{"compound": "Zn2RuLa", "space_group": "P21/m, #11", "method": "DFT-r2SCAN", "energy of formation [eV per atom]": -0.32}
{"compound": "Sn2AgPd2", "space_group": "P-3m1, #164", "method": "DFT-r2SCAN", "energy of formation [eV per atom]": -0.36}
{"compound": "MoZrC2", "space_group": "R-3m, #166", "method": "DFT-r2SCAN", "energy of formation [eV per atom]": -0.49}
{"compound": "Ba3(PO4)2", "space_group": "P21/c", "measured": "Ba3(PO4)2 (R-3m): formation enthalpy = -4174 kJ/mol (298.15 K)", "method": "DFT-r2SCAN", "energy of formation [eV per atom]": -3.03}